DFT results

Si(100) slab with HBr uptake of 3.4 molecules per square nanometre, built from the bare p(2×2) surface with buckled dimers, in-plane supercell area: 1.18 nm2 / r2SCAN+rVV10 (remark: this method missed its lab check on level shifts) / vacuum level offset between the modified and unmodified surfaces (modified minus unmodified), referenced to the bulk-like region of the slab: 0.24 eV
hydroxylated α-Al2O3(0001), with 15.3 bridging OH per nm², after replacing 10.2 OH per nm² by F, 1.37 nm² cell / rev-vdW-DF2//r2SCAN+rVV10 / vacuum level offset between the modified and unmodified surfaces (modified minus unmodified), referenced to the bulk-like region of the slab: 2.47 eV
F-terminated α-cristobalite SiO2(101) surface (4.9 F/nm²) after replacement of 1.8 O atoms per nm² with 2 F each, in-plane supercell area: 1.63 nm2 / RPBE//r2SCAN+rVV10 / vacuum level offset between the modified and unmodified surfaces (modified minus unmodified), referenced to the bulk-like region of the slab: 0.07 eV
(-111) surface of monoclinic HfO2, bare at first, after ligand exchange of 5.3 O per nm² at a ratio of 2 F per O, in-plane supercell area: 1.31 nm2 / HSE06//r2SCAN+rVV10 / vacuum level offset between the modified and unmodified surfaces (modified minus unmodified), referenced to the bulk-like region of the slab: 1.71 eV